crystal & space group & system & theory & remark & result & measured \\
\hline
TiPt$_{3}$Te$_{8}$ & P$\bar{3}$m1 & Rh on the Pt site (Rh$_{Pt}$) (site 1 of 2), 1 in 12 & MS0 & doubtful: it includes the strain energy of another functional's geometry & substitution energy -0.41 eV & - \\
Sc$_{4}$InC$_{2}$S & P$\bar{6}$m2 & Si on the In site (Si$_{In}$), 1 in 4 & DFT-r2SCAN & - & lattice constant a 3.396 Å; lattice constant c 13.45 Å; mean distance from the doped site to its 12 nearest neighbours 3.307 Å; change in volume per atom -1.420 % & - \\
SrIrCoB$_{2}$ & I$\bar{4}$m2 & - & r2SCAN+rVV10 & - & volume 14.9 Å³/atom & - \\
LaNi6Ge4 & P-6m2 & Zn substituting for Ge (9-fold site), 1 in 12 & DFT-r2SCAN & - & density of states within about 0.4 eV of the Fermi level 0.566 states/eV per atom & - \\
cobalt phosphoselenide & Pca2$_{1}$ & - & DFT-r2SCAN & - & formation energy -0.47 eV/atom & - \\
Ag$_{3}$Al$_{7}$(110) & C2/m & 11.5 Å film & DFT-HSE06 & - & theoretical band gap 0.00 eV & - \\
BaSrPtSi(11$\bar{2}$0) & R3m & 6.4 Å film & DFT-PBEsol & - & density of states within about 0.2 eV of the Fermi level 1.036 states/eV per atom & - \\
Au$_{4}$AgCu$_{2}$Sn$_{5}$ & P3m1 & Ga on the Au site (Ga$_{Au}$) (site 2 of 4), 1 in 12 & DFT-PBEsol & - & substitution energy 0.45 eV & - \\
BaZrN$_{2}$(100) & P4/nmm & 4.1 Å film & DFT-r2SCAN & - & surface energy 0.89 J/m2 & - \\
PdNi5 & P-62m & - & DFT-PBEsol & - & bulk modulus 220 GPa & - \\
BiNiF$_{6}$ & R$\bar{3}$ & Zn on the Ni site (Zn$_{Ni}$), 1 in 4 & DFT-r2SCAN & - & density of states within about 0.4 eV of the Fermi level 0.185 states/eV per atom & - \\
BSe & - & Ga substituting for B in a sheet, 1 in 32 & HISS & - & theoretical widest gap near the Fermi level 4.150 eV; theoretical gap between filled and empty levels 4.150 eV & - \\
CaNiRuGe$_{2}$(100) & I$\bar{4}$m2 & 8.0 Å film & DFT-HSE06 & - & theoretical band gap 0.00 eV & - \\
Pd$_{3}$Cu$_{2}$Au$_{3}$ & Amm2 & - & DFT-r2SCAN & - & formation energy -0.11 eV/atom & - \\
Cu2ZnSiS4 & Pmn21 & Sn substituting for Zn, 1 in 4 & DFT (LDA) & - & theoretical widest gap near the Fermi level 1.569 eV; theoretical gap between filled and empty levels 1.569 eV & undoped Cu2ZnSiS4 (orthorhombic wurtz-stannite, Pmn21): optical gap 3.25 eV (optical band edge) \\
ZrNb2N & P4/nmm & - & DFT-PBEsol & - & volume 15.0 Å³/atom & - \\
Ge$_{7}$S$_{2}$Se$_{4}$Te & Cm & neutral Te antisite on the S site (Te$_{S}$) (site 1 of 2), 42-atom cell & GW (G0W0@r2SCAN) & doubtful & theoretical widest gap near the Fermi level 0.214 eV; theoretical gap between filled and empty levels 0.214 eV & - \\
MoWCo$_{4}$Ni$_{2}$ & Cmmm & - & DFT-HSE06 & - & longitudinal speed of sound in a polycrystal 6.394 km/s; transverse speed of sound in a polycrystal 3.442 km/s; elastic Debye temperature 511.0 K & - \\
Au$_{3}$InGaSn & P2$_{1}$/m & neutral Sn monovacancy (V$_{Sn}$), 24-atom cell, from the pure elements & DFT-HSE06 & doubtful: it includes the strain energy of another functional's geometry & formation energy 0.86 eV & - \\
Cd$_{3}$Zn$_{2}$Se$_{3}$TeS & Cm & - & DFT-HSE06 & - & volume 26.8 Å³/atom & - \\
Ba2TaRuO6 & P4/mmm & - & r2SCAN+rVV10 & - & density of states within about 0.4 eV of the Fermi level 0.160 states/eV per atom; spin polarisation near the Fermi level -46.28 %; largest spin moment on one atom 0.652 μB & - \\
AlB$_{3}$P$_{2}$As$_{2}$(11$\bar{2}$0) & P3m1 & 8.4 Å film & vdW-DF & - & ionization potential 4.99 eV & - \\
BaCuBiTe$_{3}$(010) & P2$_{1}$/m & 4.4 Å film & r2SCAN+SOC & doubtful: it includes the strain energy of another functional's geometry & surface energy 0.30 J/m2 & - \\
BiTe2Br4 & P-1 & - & HSE06+D3 & - & volume 36.6 Å³/atom & - \\